Simulation summary

Within PBE+D3(BJ), LiH2N (P42/ncm) (remark: doubtful) is found to have a hole effective mass mh* harmonically averaged over directions of 1.531 m0.
Within GGA-PBE, Li5AgCl6 (P-3m1) is found to have a hole effective mass mh* harmonically averaged over directions of 3.507 m0.
In2AlN3 (P3m1) was studied in GGA-PBE, where its hole effective mass mh* harmonically averaged over directions equals 0.204 m0.
RbInS2 (I-42d) (at 3 GPa) was studied in LDA, where its hole effective mass mh* harmonically averaged over directions equals 0.558 m0.